First-principles data

| crystal | symmetry | system | theory | remark | result | lab value |
|---|---|---|---|---|---|---|
| Mn2ZnC | P6_3/mmc, hexagonal | (10-10) surface, d_slab = 4.9 Å | HSE | doubtful | spin polarisation near the Fermi level -2.94 % | - |
| Na3BrI2 | Immm, orthorhombic | neutral Na vacancy (site 2 of 2), relative to the pure elements, supercell of 30 atoms | r²SCAN | - | defect formation enthalpy ΔHf 4.14 eV | - |
| Ge3Si2C | P3m1, trigonal | (11-20) surface, d_slab = 3.7 Å | r²SCAN | - | electron affinity 4.33 eV | - |
| BaMnPF | P4/nmm, tetragonal | (100) surface, d_slab = 5.9 Å | r²SCAN | - | workfunction 2.46 eV | - |
| Ba2IrPdIn4 | Amm2, orthorhombic | (010) surface, d_slab = 4.5 Å | HSE | - | workfunction 2.69 eV | - |
| Ta2HfVC3 | P1, triclinic | - | r²SCAN | - | crystal density 12.11 g/cm3; average distance from each atom to its closest neighbor 2.123 Å; mean bond length at the V site for 4-fold coordination 2.091 Å; mean bond length at the Hf site for 4-fold coordination 2.234 Å | - |
| MoIr2Co | I4/mmm, tetragonal | (100) surface, d_slab = 3.8 Å | r2SCAN+rVV10 | - | net spin moment 0.58 μB per atom | - |
| rhombohedral barium cerium oxide | R-3c, rhombohedral | - | r²SCAN | - | formation energy from the elements -3.48 eV atom⁻¹ | BaCeO3 (Pnma): formation enthalpy -1686.5 kJ/mol (298.15 K, calorimetry) |